compound & symmetry & case & functional & remark & result \\
\hline
Pb4Mg4S7Se & Cm, monoclinic & +0.5% biaxial strain in the (100) plane & CHGNet 0.3.0 (machine-learned potential) & doubtful: it relaxed to a cell whose proportions differ from the given one's by over 8% & energy relative to the unstrained cell 0.058 meV/atom; mean in-plane stress, positive in tension 0.072 GPa \\
rubidium graphite (RbC8) & P6/mmm, hexagonal & +2% biaxial strain in the (0001) plane & DFT (PBEsol) & doubtful & strain normal to the (0001) plane -1.073 % \\